DFT results

MACE-MPA-0 (machine-learned potential) gives neutral Va(Zr) (14-fold site) in Zr6RhAs2 (P31m) (27-atom cell, from the pure elements) a formation energy of 1.78 eV.

hybrid DFT (HSE06) gives neutral Va(Ca) in CaZn2Al2 (I4/mmm) (25-atom cell, from the pure elements) (remark: doubtful: it includes the strain energy of another functional's geometry) a formation energy of 3.22 eV.

DFT (r2SCAN) predicts that neutral Va(Zn) (site 1 of 7) in MgZn7S5Se3 (Cm) (32-atom cell, from the pure elements) has a formation energy of 4.05 eV.

DFT (r2SCAN) predicts that a neutral Fe vacancy in MnZnFe4O8 (F-43m) (28-atom cell, from the pure elements) (remark: doubtful) has a formation energy of 3.98 eV.

DFT-LDA gives neutral Va(O) (next to 2 Ta and 1 Ti) in MgTiTa2O8 (C2) (48-atom cell, from the pure elements) (remark: doubtful: it includes the strain energy of another functional's geometry) a formation energy of 5.96 eV.

DFT (r2SCAN) predicts that a neutral Sr vacancy in BaSrPdAg (F-43m) (32-atom cell, from the pure elements) has a formation energy of 1.41 eV.

hybrid DFT (HSE06) predicts that neutral Va(Ga) (8-fold site) in SrAu6Ga4 (P-6m2) (33-atom cell, from the pure elements) (remark: doubtful: it includes the strain energy of another functional's geometry) has a formation energy of 1.18 eV.

DFT (PBEsol) gives neutral N(C) in Mn2FeC6N6 (P-31m) (30-atom cell, from the pure elements) a formation energy of 0.61 eV.

r²SCAN+SOC gives neutral Va(Cl) in a sheet of AgBrCl (36-atom cell, from the pure elements) (remark: doubtful: it includes the strain energy of another functional's geometry) a formation energy of 0.86 eV.

DFT (PBEsol) predicts that a neutral Pd vacancy in Ca6Pd2Ge (P31m) (27-atom cell, from the pure elements) has a formation energy of 1.29 eV.

DFT (PBEsol) gives neutral Va(K) (site 2 of 3) in K3AlO3 (C2/m) (28-atom cell, from the pure elements) a formation energy of 3.07 eV.

SevenNet-l3i5 (machine-learned potential) predicts that neutral Ti(Pt) (site 3 of 3) in Ti4CoPt3Si4 (Pm) (24-atom cell, from the pure elements) has a formation energy of 0.92 eV.